Q: What does r2SCAN give for Er3 Li3 S8 Sn1 (space group R-3m)?
A: The distance to the next valence band is 0.00 eV.

Q: What does r²SCAN+rVV10 give for γ-CuI (space group F-43m)?
A: The distance to the next valence band is 0.00 eV.

Task: estimate the r²SCAN+rVV10 result for Br6 K1 Rb2 Sc1 (space group C2/m).
Answer: distance to the next valence band 0.01 eV

Q: What does r2SCAN give for Ca1 N2 Sn1 (space group Pna2_1)?
A: The distance to the next valence band is 0.07 eV.

Task: estimate the r2SCAN result for Nd1 P1 S1 (space group Pnma).
Answer: distance to the next valence band 0.00 eV

Task: estimate the r2SCAN result for garnet Li3Nd3W2O12.
Answer: distance to the next valence band 0.00 eV

Task: estimate the r²SCAN+rVV10 result for C12H14CdN4O7S (space group Cc).
Answer: distance to the next valence band 0.00 eV

Q: What does r2SCAN give for Al1 Cr2 O8 Tl1 (space group C2/m)?
A: The distance to the next valence band is 0.00 eV.